MgCm$_{2}$IrO$_{6}$ (P2$_{1}$/c, No. 14)
functional: DFT-r2SCAN
mean Bader basin volume (Mg): 4.4 Å³
mean Bader basin volume (Cm): 16.2 Å³
mean Bader basin volume (Ir): 11.9 Å³
mean Bader basin volume (O): 11.9 Å³

KV$_{5}$Se$_{8}$ (Cm, No. 8)
functional: DFT-r2SCAN
effective density of valence states at 300 K: 3.9e+20 per cm³
distance to the next valence band of its spin: 0.06 eV
distance to the valence top of the other spin: 0.42 eV

KPbInF$_{6}$ (Imma, No. 74)
functional: DFT-HSE06
calculated least direct gap: 5.14 eV
calculated band gap with spin-orbit coupling: 4.88 eV
calculated least direct gap with spin-orbit coupling: 4.91 eV

BaCuCmO2(BO3) (P4bm)
functional: DFT-r2SCAN
sizes of spin moments (with spin-orbit coupling, Cu): 0.51 μB
sizes of spin moments (with spin-orbit coupling, Cm): 6.33 μB

Ca$_{7}$Ge$_{6}$ (Pnma, No. 62)
functional: DFT-r2SCAN
mean Bader charge (Ca): 1.35 e
mean Bader charge (Ge): -1.58 e

Ce(AsO$_{4}$)F (Pnma, No. 62)
functional: r2SCAN shifted to the HSE06 gap
refractive index at long wavelengths: 1.94
electronic permittivity: 3.78
refractive index at 589 nm: 2.04
birefringence at long wavelengths: 0.103
birefringence at 589 nm: 0.131
Abbe number: 11

K2MoOS3 (Pnma)
functional: r2SCAN+rVV10
field gradient Vzz (Mo): -2.73 ×10²¹ V/m²
field gradient's asymmetry (Mo): 0.59
quadrupole coupling size (Mo): 1.45 MHz
highest NQR line (Mo): 0.411 MHz
field gradient Vzz (O): -0.085 ×10²¹ V/m²
field gradient's asymmetry (O): 0.12

Pd$_{5}$Pt$_{2}$In$_{2}$ (C2/m, No. 12)
functional: DFT-r2SCAN
mean interband ε2 from 800 to 2500 nm: 35